DFT results

[r2SCAN+rVV10 with HSE06 band edges] HfS3(001) grown on InP(110): valence offset (film less substrate) = -1.13 eV, conduction offset (film less substrate) = -0.572 eV
[r2SCAN+rVV10 with HSE06 band edges] Ibam SiS2(110) on P4/mbm KAlF4(001), fit 2: valence offset (film less substrate) = 1.40 eV, conduction offset (film less substrate) = -4.42 eV
[r2SCAN+rVV10 with HSE06 band edges] Na3OCl(100) grown on MgO(100): valence offset (film less substrate) = 0.564 eV, conduction offset (film less substrate) = -2.47 eV
[r2SCAN+rVV10 with HSE06 band edges] AgCu2PS4(110) grown on Sr2NBr(10-11): valence offset (film less substrate) = -0.422 eV, conduction offset (film less substrate) = -0.807 eV